Calculated properties

| Formula | Symmetry | System | Method | Remark | Result |
|---|---|---|---|---|---|
| protolytic ligand substitution of MoF₅(g) with HN(CH₃)₂(g) that produces Mo(N(CH₃)₂)F₄(g) and releases HF(g) | - | - | PW6B95-D3(BJ)//ωB97X-D3(BJ) | the same calculation in ωB97M-V missed its lab check on transition metals' reaction enthalpies | H(products) − H(reactants) at 298 K -56.4 kJ/mol |
| oxidative addition reaction [Cu(acac)] + H₂O → [CuH(acac)(OH)] in the gas phase | - | acac: acetylacetonate | PBE0-D3(BJ)//ωB97X-D3(BJ) | the same calculation in ωB97M-V missed its lab check on transition metals' reaction enthalpies; a species has a lower, rearranged form | H(products) − H(reactants) at 298 K 90.7 kJ/mol |
| gaseous VH2 | - | name: vanadium dihydride | binary-encounter-Bethe (BEB) theory on G0W0 levels//ωB97X-D3(BJ) | not checked against measurements | electron-impact total ionization cross section (TICS) at 70 eV 5.83 Å²; electron-impact total ionization cross section (TICS) at 100 eV 5.59 Å²; electron-impact total ionization cross section (TICS) at 200 eV 4.48 Å²; electron-impact total ionization cross section (TICS) at 500 eV 2.70 Å²; electron-impact total ionization cross section (TICS) at 1000 eV 1.66 Å² |
| the reaction Ir(C2H4)2(acac)(g) + 7 NH3(g) → Ir(s) + 7 HCN(g) + 2 CO(g) + 29/2 H2(g) | - | acac: acetylacetonate | RPBE//rev-vdW-DF2 | this method missed its lab check, putting depositions too far uphill | reaction energy from total electronic energies 16.17 eV; ΔG_rxn (200 °C, each gas at 1 bar) 2.88 eV; ΔG_rxn (300 °C, each gas at 1 bar) 0.81 eV; ΔG_rxn (400 °C, each gas at 1 bar) -1.29 eV |
| outward diffusion of H at the ferromagnetic Co(0001) surface | - | the most weakly bound atom of an adsorbed layer of 14.7 H atoms/nm² (7 per cell), with the others left on the surface, from its most stable site up to 2.15 Å deep to that on the surface | BEEF-vdW on rescaled rev-vdW-DF2 geometries | not checked against measurements; the saddle leads to a state with another adatom moved | overall ΔE‡ (no ZPE correction) 0.21 eV |
| substitutional Sn_Si near the interface of Si₄O₅N₂ with an Si(001) substrate | - | mixed N/O coordination (1 N, 3 O), 1.2 Å inside a-Si₄O₅N₂ from interface 2 | HSE06 | one site in one model | net magnetic moment (spin only) in charge state 0 0.00 μB; shortest bond distance from the Sn atom, to a neighbouring O, charge state 0 1.950 Å; IAO charge on the tin atom (q = 0) 1.34 e |
| clean Al(111) surface | - | C atom (in C5H7O2; bonded to O and 2 C; one of 2 alike) of the adsorbed product of the step Cu(acac)2 → Cu(acac)* + acac*, surface coverage 0.91 nm⁻² | RPBE ΔSCF on r2SCAN+rVV10 geometries | its lab check passed, but had no case like this; the product may have lower forms | C 1s binding energy (referenced to the Fermi level, calibrated to one measured line) 285.59 eV |
| a rearranged form of fluorinated hexagonal La2O3(0001), with F, after replacing 1.7 O per nm² by 2 F each | - | 1.20 nm² cell | r2SCAN+rVV10 | - | highest occupied state of the slab's upper half relative to the vacuum level -6.60 eV; conduction band minimum of the slab's upper half relative to vacuum -1.41 eV |
| amorphous In-Ga-O with In:Ga = 1:2 | - | Ga atom (bonded to 4 O; 3.25 Å from the defect) at interstitial H (charge -1; as H on metal; nearest metals In at 1.8 Å, Ga at 1.9 Å, Ga at 2.6 Å, In at 2.7 Å and Ga at 3.2 Å) | r2SCAN | not checked against measurements; a learned potential made the glass; usually not the lowest form at this charge; without the cell's charged background, about 0.2 eV higher per unit of positive charge; with the core hole its sign may differ | ΔE_B(Ga 1s, initial state) with respect to the pristine-film Ga average -0.07 eV; initial-state Ga 1s core-level shift (CLS) from the same atom's binding energy in the pristine structure -0.24 eV |
| clean (100) facet of MgO | - | ordered monolayer of the thiol C4H10S (R-SH → RS* + H*, R = butyl, H* on a surface anion), 4.55 molecules/nm², 2 per cell | rev-vdW-DF2 | not checked against measurements; protons moved, so the layer isn't quite the equation's product | energy of reaction per attached molecule starting from the unfunctionalised substrate and the gas (negative if downhill) -0.81 eV; areal reaction energy ΔE/A (uncoated surface and gas as reference, ΔE < 0 favorable) -3.7 eV/nm² |
| near-interface V_O, amorphous HfO₂ on 1L WS₂ | - | distance to interface 2 = 6.1 Å, in a-HfO₂, Hf coordination number 3 | TASK | one site in one model; one charge is only metastable; a nearby site is lower; a lower state of another sort isn't counted; not converged with the cell's size; a lower structure may be missing; the same calculation in HSE06 missed its lab check | energy separation from the monolayer WS₂ VBM up to the (+2/+1) transition level 3.35 eV; energy separation from the monolayer WS₂ VBM up to the (+2/0) transition level 3.04 eV |
| cubic BN | - | magnesium-on-boron substitution paired with hydrogen at an interstitial site, charge -2, Cs symmetry, local vibrational mode: the 3rd highest of 3, a bend or wag of H across its bond to B | r2SCAN | - | ω_harm 1766 cm^-1 |
| RuO₄ adsorbed on Ru/Si-terminated CsCl-type RuSi(110) precovered with 14.4 Si per nm² | - | slab cell with a surface area of 0.97 nm² | RPBE//rev-vdW-DF2 | the same calculation in rev-vdW-DF2 missed its lab check on clean surfaces; the surface itself rearranges; the layer rearranges into a higher form than its reference, and a lower one may exist; it may split as it lands | E_ad (negative = bound) -6.28 eV; weakening of adsorption relative to the clean surface (positive if weaker) -3.13 eV |
| a Ge dangling bond (backed by two Si and one Ge) with added OH near the interface of SiO2 on relaxed Si0.5Ge0.5(001) | - | 0.9 Å into the Si0.5Ge0.5 from interface 1 | HSE06 | one site in one model; the passivant also bonds to other atoms; its rebonding leaves an atom further out short of a bond | net magnetic moment (spin only) in charge state +2 0.00 μB |
| regular Al-O bond near the interface of Al₂O₃ on Ge(001) | - | 0.9 Å into the amorphous Al2O3 from interface 1, the upper (001) face of Ge against Al2O3, total charge 0, reaction: Al-O + H2O → Al-OH + H-O | r2SCAN | one path at one site in one model; an end point may not be fully relaxed; the path dips below its start; not checked against measurements | initial-state energy relative to the isolated neutral site and gas-phase H₂O -0.38 eV |
| V_O–2H complex near the HfSiO₄/Si(001) interface | - | a-HfSiO₄ region, 0.4 Å from interface 1 (top face of Si(001) facing HfSiO₄) | HSE06 | one site in one model; its depth differs with its charge; not checked against measurements | E_b relative to 2 isolated H atoms (E_b > 0 if bound), E_F at the valence band maximum of Si 5.46 eV |
| monoclinic ZrO2 | P21/c | interstitial Sb, in the lowest form on its migration path | HSE06 | a rival form or path lies close; not checked against measurements | lowest of the three principal elastic dipole components, charge -1, Fermi level pinned to the VBM (positive = lattice dilation) 23.1 eV; intermediate principal value of the elastic dipole tensor (positive = expansive) for charge state -1, Fermi level at the VBM 24.8 eV; P_max(q = -1, E_F = E_VBM), largest eigenvalue of the elastic dipole tensor (positive = expansion) 29.4 eV |
| amorphous Ga-Zn-O with Ga:Zn = 2:1 | - | O atom (bonded to 2 Ga and 1 Zn; 3.91 Å from the defect) at interstitial H (charge -1; as a hydroxyl; nearest metals Ga at 2.4 Å, Zn at 2.5 Å, Zn at 2.6 Å, Zn at 2.6 Å and Ga at 2.7 Å) | r2SCAN | not checked against measurements; a learned potential made the glass; metals trap two of the electrons; includes a lasting rearrangement of the glass; without the cell's charged background, about 0.2 eV higher per unit of positive charge; with the core hole its sign may differ | ΔE_B(O 1s, initial state) with respect to the pristine-film O average 0.43 eV; initial-state O 1s core-level shift (CLS) from the same atom's binding energy in the pristine structure 0.22 eV |
| 4H-SiC | P6₃mc, no. 186 | phosphorus-on-carbon substitution paired with a phosphorus-on-silicon substitution, C_h–Si_k site pair, total magnetization 1 μ_B (q = +1) and 0 μ_B (q = 0) | r2SCAN | one charge is never the lowest (negative U); from an extrapolated curve; such barriers missed their lab check, and real ones can be far lower | classical barrier to hole trapping by the defect in charge state 0, from configuration-coordinate curves 0.66 eV |
| the reaction Ti(CH3CH(CH3)O)4* → Ti(CH3CH(CH3)O)3(CH3C(CH3)O)* + H* on Si-terminated C54-TiSi2(111) precovered with 17.6 Ti per nm² | - | 1.82 nm² cell | r2SCAN+rVV10//rev-vdW-DF2 | the same calculation in rev-vdW-DF2 missed its lab check on clean surfaces' barriers; may include the slab's own magnetism; an adsorbed state may be short-lived; the surface itself rearranges; only an estimate, as no saddle converged | E_a from the adsorbed reactant 0.49 eV |
| reaction Rh(EtCp)(chd)* → Rh(cyclo[CH2CHCHCHCHCH])(EtCp)* + H* on Rh(111) precovered with 7.6 CO per nm² | - | 1.57 nm² cell, chd: 1,3-cyclohexadiene | harmonic transition-state theory on optB88-vdW//rev-vdW-DF2 | the same calculation in rev-vdW-DF2 missed its lab check on clean surfaces' barriers; any barrier to entering the layer is left out; may be too fast, as any rise to the separated fragments isn't counted | log10 of the reactive sticking probability at 300 °C, assuming no blocking by the layer 0.0 |
| HfO2 | Pca21 | Zr on Hf's site next to interstitial O, charge 0, at a 3-fold site of O, C1 symmetry | PBEsol at r2SCAN's lattice | - | length of the defect's O-O bond 1.448 Å |
| amorphous In-Ga-Zn oxide (In:Ga:Zn = 2:1:3) | - | O atom (neighbours Zn at 1.87 Å (which has 3 O), Zn at 1.98 Å (4 O), Zn at 2.04 Å (4 O), Zn at 2.07 Å (5 O); 2.93 Å from the defect) at an O vacancy (charge +2; the missing O was bonded to 2 Ga and 1 Zn; nearest metals Ga at 1.4 Å, Zn at 2.2 Å, Ga at 2.5 Å, Zn at 2.7 Å and Zn at 2.8 Å) | r2SCAN | not checked against measurements; a learned potential made the glass; includes a lasting rearrangement of the glass; without the cell's charged background, about 0.2 eV higher per unit of positive charge; with the core hole its sign may differ | ΔE_B(O 1s, initial state) with respect to the pristine-film O average 0.83 eV; initial-state O 1s core-level shift (CLS) from the same atom's binding energy in the pristine structure 0.81 eV |
| an O vacancy near the interface of orthorhombic Hf0.5Zr0.5O2(100) on amorphous Al2O3 | - | 2.1 Å into the orthorhombic Hf0.5Zr0.5O2 from interface 1, at a site bonded to 2 Hf + 1 Zr | HSE06 | one site in one model; a metastable level; this method missed its lab check | Fermi level above the amorphous Al₂O₃ VBM at which charge states -1 and -2 have equal formation energy 4.86 eV; energy from the -1/-2 transition level up to the amorphous Al₂O₃ CBM 0.58 eV |